DFT results

DFT (r2SCAN) predicts that an ultrathin sheet of MoReS2Se2 [Cm, #8] (1 monolayer) has a N(E) within ~0.2 eV of EF of 0.459 states/eV per atom.
DFT (r2SCAN) gives SiC3 [C2, #5] a density of 3.470 g/cm³, an average nearest-neighbor distance ⟨dNN⟩ of 1.671 angstrom, a cell parameter a of 6.098 angstrom, a lattice parameter b of 6.121 angstrom, a lattice parameter c of 4.939 angstrom and a conventional unit cell angle β of 93.08 deg.
RPBE gives TaNbC2(11-20) [P-6m2, #187] (4.5 Å thin film) a workfunction of 3.37 eV.
DFT (PBEsol) predicts that Ga2Te2Se [Cc] has a mean interatomic distance between tellurium and its 3 nearest neighbouring atoms of 2.659 angstrom.
DFT (PBEsol) gives InBAl2SbP3 [Pmm2, #25] a V/N of 20.9 Å3/atom.
DFT (PBEsol) gives a (100) slab of MnP (ca. 8 Å thick, outermost phosphorus exchanged for arsenic) a workfunction of 4.72 eV.
MACE-MPA-0 (machine-learned potential) predicts that the point defect Va_H^0 in Ca2NH [P-3m1, #164] (36-atom simulation cell, with respect to the elemental phases) has a defect formation enthalpy ΔHf of 0.75 eV.
DFT (PBE) predicts that CdZnO2(11-20) [R3m, #160] (6.9 Å thin film) has a computed minimum direct energy gap of 0.910 eV.
DFT (PBE) predicts that the (11-20) surface of CaTiO2Te [P3m1] (5.5 Å film) has an electron affinity of 3.53 eV.
DFT (PBE) gives the point defect Va_Al^0 (site 2 of 4) in Nb3Al5 [Pmmm, #47] (32-atom simulation cell, Nb-rich chemical potentials) (remark: doubtful: it includes the strain energy of another functional's geometry) a defect formation enthalpy ΔHf of 0.83 eV.
DFT (PBE) gives Pb [Fm-3m] (remark: doubtful) a N(E) within ~0.4 eV of EF of 0.510 states/eV per atom.
DFT (PBE) predicts that In2GaAlN4(010) [Cm, #8] (5.0 Å thin film) has an ionization energy of 5.22 eV.
DFT (PBE) predicts that the point defect Ga_Ge (site 5 of 5) in Ge5Si7 [P1, #1] (1/10 substitution) has a ΔE_sub of 0.52 eV.
r²SCAN+rVV10 predicts that an ultrathin sheet of B2CSe [R3m, #160] (2-layer-thick film) has a computed minimum direct energy gap of 3.174 eV.
DFT (LDA) gives CaSb2(100) [Cmcm, #63] (11.4 Å thin film) a N(E) within ~0.2 eV of EF of 0.472 states/eV per atom.
r²SCAN+D3(BJ) predicts that BiSb3Te6 [Cm, #8] has a cell parameter a of 7.462 angstrom, a lattice parameter b of 4.308 angstrom and a lattice parameter c of 20.84 angstrom.